First-principles data

band alignment (HSE06, as a correction to r²SCAN+rVV10) predicts that the (10-10) surface of BaPb3O4 (space group #190) (against: GaAs) (remark: the crystal distorts in a learned potential) has an E_CBM − E_CBM(GaAs) for the most stable facet in HSE06 of 1.82 eV, an Ev(GaAs) − Ev (HSE06, lowest-energy facet) of -0.39 eV and a minimum band offset relative to GaAs (HSE06) of -0.39 eV.